Simulation summary

CrB (010)/MoN (10-10) junction
functional: r2SCAN+rVV10
work of interfacial separation: 5.42 J m⁻²
closest atomic contact across the interface: 1.84 Å
ΔΦ (CrB relative to MoN): -0.0457 eV

AlInAs2 (112) [zincblende (110)]/Cu3TaSe4 (110) junction
functional: r2SCAN+rVV10
work of interfacial separation: 0.805 J m⁻²
closest atomic contact across the interface: 2.30 Å
potential step due to the interface dipole: 0.390 eV

HfRu (100)/Ga2Te5 (101) junction, fit 2
functional: r2SCAN+rVV10
remark: this method failed a lab check: work of separation
work of interfacial separation: 2.94 J m⁻²

YPt3 (100)/TiC (100) junction
functional: r2SCAN+rVV10
work of interfacial separation: 3.20 J m⁻²
closest atomic contact across the interface: 2.03 Å
ΔΦ (YPt3 relative to TiC): 0.598 eV

GdTaO4 (001)/SiGe (110) junction
functional: r2SCAN+rVV10
work of interfacial separation: 0.988 J m⁻²
closest atomic contact across the interface: 1.67 Å
potential step due to the interface dipole: -0.810 eV

P-3m1 SnS2(0001) on R-3 MgPSe3(0001)
functional: r2SCAN+rVV10
work of interfacial separation: 0.264 J m⁻²
closest atomic contact across the interface: 3.79 Å
potential step due to the interface dipole: 0.0692 eV

ZrRh3 (100)/CuAl (001) junction
functional: r2SCAN+rVV10
work of interfacial separation: 5.48 J m⁻²
closest atomic contact across the interface: 2.40 Å
ΔΦ (ZrRh3 relative to CuAl): 0.766 eV

FeNi (101)/Cu3Ge (001) junction
functional: r2SCAN+rVV10
work of interfacial separation: 3.36 J m⁻²
closest atomic contact across the interface: 2.40 Å
ΔΦ (FeNi relative to Cu3Ge): 0.114 eV

TiW (111) [bcc (111)]/Si (111) junction
functional: r2SCAN+rVV10
remark: this method failed a lab check: work of separation
work of interfacial separation: 4.60 J m⁻²

CrB (111)/ThTe (110) junction
functional: r2SCAN+rVV10
work of interfacial separation: 2.56 J m⁻²
closest atomic contact across the interface: 2.45 Å
ΔΦ (CrB relative to ThTe): 2.54 eV

Ag (111)/NdAlO3 (11-20) junction
functional: r2SCAN+rVV10
remark: this method failed a lab check: work of separation
work of interfacial separation: 0.817 J m⁻²

P63/mmc MoS2(0001) on P63mc ZnO(0001)A
functional: r2SCAN+rVV10
work of interfacial separation: 0.626 J m⁻²
closest atomic contact across the interface: 2.60 Å
potential step due to the interface dipole: -0.287 eV